compound & space group & case & theory & lattice constant a [Å] & lattice constant c [Å] & mean distance from the doped site to its 4 nearest neighbours [Å] & change in volume per atom [%] \\
\hline
GaAl$_{2}$P$_{2}$As & I-4m2 & Pb on the Al site (Pb$_\text{Al}$), 5.56% Pb substitution & r²SCAN & 3.933 & 16.71 & 2.676 & 1.561 \\